DFT results

LDA gives SrPt2PbGe [P4/nmm] an electronic density of states near the Fermi level (within about 0.2 eV) of 0.507 states/eV per atom.

OFR2 predicts that LaFeCN [P4/nmm] (at 10 GPa) has an atomic volume of 11.5 Å³/atom.

r2SCAN gives Y2Co4In3 [P-3m1] an electronic density of states near the Fermi level (within about 0.2 eV) of 0.764 states/eV per atom, a spin polarisation in the vicinity of the Fermi level of -34.96 % and a highest spin moment of any atom of 1.576 μ_B.

r2SCAN gives NbTa5Mo6 [Immm] a formation energy of -0.19 eV atom⁻¹.